Computed values

| Compound | Case | Method | Remark | Result |
|---|---|---|---|---|
| Cu(111)/PtSi(010) interface (fcc/MnP structure) | listed from the bottom up, matched at 24:4 surface cells, strained by up to 1.2%, each crystal's close-packed rows turned from the last one's by 8° | PBEsol + Landauer transport | the same calculation in r2SCAN missed its lab check on sharp joins of pure metals; an idealized interface | specific resistance (resistance × area) 1.18 fΩ m²; electron reflection coefficient R (mean), bottom Cu side incidence 67.9 %; R̄ for electrons incident from the upper PtSi 16.4 %; Landauer conductance per unit area 0.3578 ×10¹⁵ S/m² |
| (121) twin in C54-type TiSi<sub>2</sub> | with a the shortest axis and c the longest | r2SCAN + Landauer transport | this method missed its lab check on pure metals' clean boundaries | specific resistance (resistance × area) 2.12 fΩ m²; average electron reflection coefficient 57.3 %; Landauer conductance per unit area 0.2702 ×10¹⁵ S/m² |
| asymmetric 35.4° grain boundary (1 -4 1)/(-11 -4 5) (Σ27) in L12 Al3Lu | - | PBEsol + Landauer transport | the same calculation in r2SCAN missed its lab check on pure metals' clean boundaries | specific resistance (resistance × area) 1.72 fΩ m²; electron reflection coefficient R (mean), (1 -4 1) side incidence 51.0 %; electron reflection coefficient R (mean), (-11 -4 5) side incidence 50.4 %; Landauer conductance per unit area 0.2954 ×10¹⁵ S/m² |
| Σ31 (651)[-111] symmetric tilt grain boundary in fcc Ir | - | LAK + Landauer transport | the same calculation in r2SCAN missed its lab check | specific resistance (resistance × area) 0.541 fΩ m²; average electron reflection coefficient 51.7 %; Landauer conductance per unit area 0.9567 ×10¹⁵ S/m² |
| fcc Cu(111) / 1 atomic plane of rock-salt TiN(001) / fcc Cu(111) junction | listed from the bottom up, matched at 5:3:5 surface cells, strained by up to 2.3%, each crystal's close-packed rows turned from the last one's by 14° then 14°, the two leads aligned | PBEsol + Landauer transport | the same calculation in r2SCAN missed its lab check on sharp joins of pure metals; an idealized interface | specific resistance (resistance × area) 0.840 fΩ m²; average electron reflection coefficient 48.4 %; Landauer conductance per unit area 0.5763 ×10¹⁵ S/m² |
| CsCl-type RuAl(110) / about 10 Å of melt-quenched Ti3SiN4 / CsCl-type RuAl(110) junction | mean of 3 small samples, listed from the bottom up, close-packed rows parallel | r2SCAN + Landauer transport | this method missed its lab check on sharp joins of pure metals; a learned potential made the glass | specific resistance (resistance × area) 10.1 fΩ m² |
| asymmetric 48.2° grain boundary (5 -7 1)/(-1 -1 1) (Σ15) in L12 Ni3Si | - | PBEsol + Landauer transport | the same calculation in r2SCAN missed its lab check on pure metals' clean boundaries; a form of nearly equal energy has another resistance | specific resistance (resistance × area) 11.0 fΩ m²; electron reflection coefficient R (mean), (5 -7 1) side incidence 76.1 %; electron reflection coefficient R (mean), (-1 -1 1) side incidence 76.4 %; Landauer conductance per unit area 0.06905 ×10¹⁵ S/m² |
| asymmetric Σ3 [1-10] tilt boundary of a (55-4)/(-1-18) bicrystal of bcc Ta | - | LAK + Landauer transport | the same calculation in r2SCAN missed its lab check | specific resistance (resistance × area) 0.546 fΩ m²; electron reflection coefficient R (mean), (55-4) side incidence 46.6 %; electron reflection coefficient R (mean), (-1-18) side incidence 48.5 %; Landauer conductance per unit area 0.8712 ×10¹⁵ S/m² |
| fcc-Cu(111)/bcc-W(110)/fcc-Cu(111) double interface enclosing 4 atomic planes of W | listed from the bottom up, matched at 9:7:9 surface cells, strained by up to 1.7%, each crystal's close-packed rows turned from the last one's by 7° then 7°, the two leads twinned | r2SCAN + Landauer transport | this method missed its lab check on sharp joins of pure metals; an idealized interface | specific resistance (resistance × area) 2.45 fΩ m²; average electron reflection coefficient 73.2 %; Landauer conductance per unit area 0.2983 ×10¹⁵ S/m² |
| 91° (9 -1 2)/(0 1 -5) asymmetric grain boundary in C11b MoSi<sub>2</sub> | - | PBEsol + Landauer transport | the same calculation in r2SCAN missed its lab check on pure metals' clean boundaries; sensitive to the cell, as the crystal has few channels | specific resistance (resistance × area) 18.9 fΩ m²; electron reflection coefficient R (mean), (9 -1 2) side incidence 68.7 %; electron reflection coefficient R (mean), (0 1 -5) side incidence 75.1 %; Landauer conductance per unit area 0.03804 ×10¹⁵ S/m² |
| the N-terminated rock-salt TiN(111) / C11b MoSi2(110) junction | listed from the bottom up, matched at 7:3 surface cells, strained by up to 0.6%, each crystal's close-packed rows turned from the last one's by 19° | LAK + Landauer transport | the same calculation in r2SCAN missed its lab check on sharp joins of pure metals; an idealized interface; sensitive to the cell, as the crystal has few channels | specific resistance (resistance × area) 13.8 fΩ m²; average electron reflection probability R from the lower TiN side 96.0 %; R̄ for electrons incident from the upper MoSi<sub>2</sub> 49.8 %; Landauer conductance per unit area 0.05275 ×10¹⁵ S/m² |
| hcp Ru(10-10)/6.9 N atoms per nm²/hcp Ru(10-10) junction | listed from the bottom up, close-packed rows parallel | LAK + Landauer transport | the same calculation in r2SCAN missed its lab check on sharp joins of pure metals; an idealized interface | specific resistance (resistance × area) 0.729 fΩ m²; average electron reflection coefficient 50.8 %; Landauer conductance per unit area 0.6971 ×10¹⁵ S/m² |